Calculated properties

When the band of the rock of CH3 bonded to N (mixed with the bend of CH bonded to two C and Hf; the 3rd highest in wavenumber of 3 such; 4 modes per cell) at the reacting site after the step O-H* + HfCp(NMe2)3 → O-Hf(C5H5)(NMe2)2* + HNMe2 on α-cristobalite SiO2(101) with 4.9 single silanols per nm² (1.6 nm² cell) is calculated with r²SCAN+rVV10 (remark: such values missed their lab check in r2SCAN+rVV10; the product may have lower forms), the harmonic vibrational frequency of the band's lowest mode is 1071 cm⁻¹ and the maximum harmonic wavenumber among the band's modes is 1105 cm⁻¹.
When the isolated neutral Cr–La diatomic system (zero of energy at infinitely separated atoms, lowest electronic state obtained) is calculated with scalar-relativistic PBE0 (remark: not checked against measurements), the V(r = 2.2 Å) is -0.845 eV.
We ran r²SCAN on interstitial Ti in monoclinic HfO2 (P21/c) (net spin 0 μB at charge +2 and 1 μB at charge +1) (remark: the spin is unsure; a lower electronic state was found; the host also self-traps holes; such energies were too low in their lab check) and found that its E_em^vert (h⁺ capture, initial q = +1) is 2.49 eV and its vertical valence-band-to-defect transition energy, initial charge +2 is 4.10 eV.
We ran HSE06 on the vacancy-vacancy pair (V_Mg–V_Mg) in periclase (MgO) (most stable configuration of each charge state) (remark: the pair may not be bound; the supercell may bias an open shell's anisotropy; not checked against measurements) and found that its shift of the defect formation energy on -1.5% hydrostatic volume change, q = -3, Fermi level pinned at the valence band maximum is 160 meV, its shift of the defect formation energy on +1.5% hydrostatic volume change, q = -3, Fermi level pinned at the valence band maximum is -172 meV, its formation energy relative to the unstrained crystal at -2% biaxial strain in the (001) plane, most stable orientation, defect charge -3, Fermi energy at the valence band edge is 43 meV, its formation energy relative to the unstrained crystal at +2% biaxial strain in the (001) plane, most stable orientation, defect charge -3, Fermi energy at the valence band edge is -460 meV, its change in defect formation energy at -1% strain under uniaxial stress along [110] for charge state -3, most favorable orientation, Fermi level at the VBM is -60 meV and its change in defect formation energy at +1% strain under uniaxial stress along [110] for charge state -3, most favorable orientation, Fermi level at the VBM is -233 meV.
We ran LAK on r²SCAN geometries on an O atom (bonded to 2 In and 2 Zn; 3.42 Å from the defect) at interstitial H (charge -1; as H on metal; nearest metals Ga at 1.6 Å, Ga at 2.1 Å, Zn at 3.3 Å, In at 3.3 Å and Ga at 3.3 Å) in amorphous InGaZnO4 (remark: such values missed their lab check; a learned potential made the glass; usually not the lowest form at this charge) and found that its nuclear quadrupole coupling constant C_Q of ¹⁷O is -3.22 MHz.
When the reaction Hf* + 4 F* + 3 HBr(g) → Hf vacancy + HfFBr3(g) + 3 HF(g) at a top Hf atom (originally bonded to already come out onto the surface, 6.3 Å from its site, and has 6 F) on F-covered monoclinic HfO2(-111), 18.3 F atoms/nm² (1.31 nm² supercell with the surface rebuilt) is calculated with ωB97M-V//r²SCAN+rVV10 (remark: r2SCAN+rVV10 missed its lab check on which materials etch; the surface has many rebuilt forms, and lower ones may exist; the surface is metastable, as it has a lower form), the net reaction energy per atom removed is 3.51 eV.
When a substitutional oxygen impurity at the nitrogen site in β-Si3N4 (N site surrounded by 3 Si atoms averaging 1.74 Å away, m_tot(q = -2) = 1 μB, m_tot(q = -3) = 0 μB, q = -3 not in its ground-state configuration) is calculated with DD-r²SCAN (remark: it has rearranged away from the named sites; one charge is never the lowest (negative U); such values missed their lab check), the reorganization energy in charge state -2, from the optimized geometry of charge state -3 is 1.20 eV, the Huang–Rhys factor for lattice relaxation after the charge-state change -3 → -2, evaluated in charge state -2 is 22, the effective phonon frequency ħΩ for charge state -2 in the -2/-3 configuration coordinate diagram is 49 meV, the reorganization energy in charge state -3, from the optimized geometry of charge state -2 is 1.23 eV, the Huang–Rhys factor for lattice relaxation after the charge-state change -2 → -3, evaluated in charge state -3 is 19 and the effective phonon frequency ħΩ for charge state -3 in the -2/-3 configuration coordinate diagram is 57 meV.
When the Mn_Al-N_i pair in cubic Al (Fm-3m) (4.33 Å pair in a 108-site cell, 1 host atom common to both first shells, N–Al coordination number 4) is calculated with RPBE on rescaled r²SCAN geometries (remark: not checked against measurements; takes r2SCAN's k-mesh correction, which is too large for this functional; may not be converged with the k-mesh), the pair binding energy (positive when binding is favorable) is 0.078 eV.
When a metal-ferroelectric-metal stack of (111)-oriented Pca2_1 Hf0.5Zr0.5O2 and Pd(111) electrodes at zero bias (6 cation layers thick, ordered alloy, fcc Pd strained to match the film, abrupt interfaces, single domain, polarization relative to cubic fluorite) is calculated with RPBE on r²SCAN+rVV10 geometries (remark: the same calculation in HSE06 missed its lab check), the electron Schottky barrier height with polarization pointing away from the interface is 2.13 eV, the electron injection barrier at the electrode to which the polarization points is 1.97 eV, the hole injection barrier at the electrode from which the polarization points away is 2.00 eV and the depth of the valence-band maximum below the electrode Fermi level (P toward the interface) is 2.16 eV.
We ran r²SCAN+rVV10 on the etch step (*Ge)2(*SiH)GeH + HCl(g) → (*Ge)2GeHCl + *SiH2 (HCl breaking the Ge-Si dimer bond) on (100)-(2×1) Si0.5Ge0.5 with one H on each dimer atom (1.22 nm² slab cell) (remark: one random arrangement of the alloy) and found that its new Ge–Cl bond length in the product is 2.18 Å and its new Si–H bond length in the product is 1.48 Å.
We ran r²SCAN+rVV10 on SiMe3(NMe2) adsorbed on bare θ-TaN(0001), ending in Ta (1.12 intact molecules per nm²) (remark: this method missed its lab check; the surface is metastable, as it has a lower form; at best metastable, as a reacted form is lower in r2SCAN+rVV10) and found that its E_ads (negative for stable adsorption) is -1.26 eV.
When a substitutional silver impurity at the zirconium site in ferroelectric orthorhombic ZrO2 (atoms exchanged with reservoirs of the pure elements) is calculated with rev-vdW-DF2 with HSE06 band edges (remark: not checked against measurements), the ΔH_f (E_F = E_VBM + E_g/2) is 10.09 eV and the q minimizing the formation energy E_f(q) at E_F = E_g/2 above the VBM is -2 e.